When Pd2Se [Pnma] is calculated with r²SCAN, the crystallographic density D_x is 9.70 g/cc, the decomposition energy ΔE_d (compound minus competing phases) is 103 meV per atom, the cohesion energy is 3.75 eV/atom and the D(E_F) is 0.56 per eV per atom.

We ran r2SCAN+rVV10 on Nb4VS8 [P63/mmc] and found that its crystallographic density D_x is 4.84 g/cc, its decomposition energy ΔE_d (compound minus competing phases) is -9 meV per atom, its cohesion energy is 5.75 eV/atom and its D(E_F) is 0.35 per eV per atom.

When Sc2Ti3Si4 [Pnma] is calculated with r²SCAN, the crystallographic density D_x is 3.88 g/cc, the decomposition energy ΔE_d (compound minus competing phases) is 8 meV per atom, the cohesion energy is 5.39 eV/atom and the D(E_F) is 0.75 per eV per atom.

We ran r²SCAN on SrPd2In [Pnma] and found that its crystallographic density D_x is 7.51 g/cc, its decomposition energy ΔE_d (compound minus competing phases) is 40 meV per atom, its cohesion energy is 3.76 eV/atom and its D(E_F) is 0.43 per eV per atom.

We ran r²SCAN on orthorhombic SrMoO3 and found that its crystallographic density D_x is 6.09 g/cc, its decomposition energy ΔE_d (compound minus competing phases) is -8 meV per atom, its cohesion energy is 5.83 eV/atom and its D(E_F) is 0.30 per eV per atom. In the lab, SrMoO3 (perovskite, Pm-3m) shows a density of 6.12 g/cm³ (from unit-cell volume).

When KGe [P-43n] is calculated with r²SCAN, the crystallographic density D_x is 2.85 g/cc, the decomposition energy ΔE_d (compound minus competing phases) is -218 meV per atom and the cohesion energy is 2.66 eV/atom. Experimentally, KGe (P-43n) has a density of 2.85 g/cm³ (cubic, X-ray density).

When rock-salt TiC [Fm-3m] is calculated with PBEsol, the crystallographic density D_x is 5.03 g/cc, the decomposition energy ΔE_d (compound minus competing phases) is -43 meV per atom and the D(E_F) is 0.14 per eV per atom. Experimentally, it has a density of 4.93 g/cm³ (fcc).

When Sr3Zr2O7 [I4/mmm] is calculated with r²SCAN, the crystallographic density D_x is 5.16 g/cc, the decomposition energy ΔE_d (compound minus competing phases) is 37 meV per atom and the cohesion energy is 6.51 eV/atom.